First-principles data

compound & case & functional & remark & result \\
\hline
CH₄ adsorbed on amorphous HfO₂ with 6.7 F per nm² & 0.84 intact molecules per nm² & r2SCAN+rVV10 & one small patch, and a learned potential made the glass; the surface is metastable, as it has a lower form & shortest bond from adsorbate H to surface Hf 2.72 Å; largest change in C-H bond length on adsorption 0.006 Å \\
a-InGaZnO₄ (low density, 4.75 g/cc) & O atom (bonded to 2 In and 1 Ga; 3.90 Å from the defect) at an O vacancy (charge +2; the missing O was bonded to 2 In and 1 Zn; nearest metals In at 2.2 Å, Zn at 2.3 Å, In at 2.4 Å, Ga at 3.2 Å and In at 3.5 Å) & r²SCAN & not checked against measurements; a learned potential made the glass; includes a lasting rearrangement of the glass; without the cell's charged background, about 0.2 eV higher per unit of positive charge; with the core hole its sign may differ & initial-state O 1s binding-energy shift (relative to its element's mean in the defect-free film) 0.38 eV; initial-state O 1s binding-energy shift (relative to the same atom without the defect) 0.39 eV \\